DFT results

Calculations on Be impurity in orthorhombic Si2 Ti1 [Fddd] (Δμ$_i$ ≤ 0 and vacancy E$_f$ ≥ 0 as the only bounds on the rich limits, no limits from other compounds) with PBEsol on r2SCAN geometries (remark: not checked against measurements) yield an equilibrium activation energy of diffusion as an interstitial, from its most stable site (Ti-rich) of 2.11 eV and an equilibrium activation energy of diffusion as an interstitial, from its most stable site (Si-rich) of 1.46 eV.

With HSE06, we obtain for the complex formed by yttrium substituting for aluminum and hafnium substituting for aluminum (Y$_{\mathrm{Al}}$–Hf$_{\mathrm{Al}}$) in w-AlN (charge 0, spin 1/2, about C1 symmetry, nucleus: Al with 4 N at 1.85 to 1.92 Å, 3.07 Å from the atom with the most spin) a quadrupole coupling eQVzz/h of ²⁷Al of 3.78 MHz, a field-gradient asymmetry η of 0.51, a net spin on the atom (in its Voronoi cell) of 0.099 electrons, a net s spin on the atom (in its PAW sphere) of 0.001 electrons, a net p spin on the atom (in its PAW sphere) of 0.009 electrons and a net d spin on the atom (in its PAW sphere) of 0.010 electrons.